When the reaction O-GeF3* + H2O → O-GeF2(OH)* + HF (co-reactant's ligand exchange; following O-H* + GeF4 → O-GeF3* + HF; the grafted Ge is bonded to one O of the surface) on α-cristobalite SiO2(101) surface with 4.9 single silanol groups/nm² (lateral cell size 1.63 nm²) is calculated with HSE06-D3(BJ)//r2SCAN+rVV10 with a ωB97M-V cluster correction (remark: not checked against measurements), the adsorption energy E_ads of the reactant (negative = exothermic) is -0.72 eV, the reaction energy from separated reactants to separated products is -0.03 eV, the energy change on going from infinitely separated reactants to surface-bound products, before any desorb is -0.66 eV and the E_des of the gas-phase product is 0.63 eV.